[r2SCAN+rVV10] NiSi(010) (clean surface, Pnma indexing, b = shortest axis), P atom (in Cl2P; bonded to 2 Cl, and to 2 Si of the surface) of reacted PCl3 (split into Cl2P (on Ni and Si) and Cl (on Si)), coverage 0.89 per nm² (remark: the thin slab distorts; the surface is metastable, as it has a lower form; other products may be lower): shortest bond length P-Cl = 2.06 Å, longest bond length P-Cl = 2.12 Å, shortest bond length P-Si (to the surface) = 2.31 Å, longest bond length P-Si (to the surface) = 2.34 Å, height above the adsorbate-free surface's top heavy atom = 1.5 Å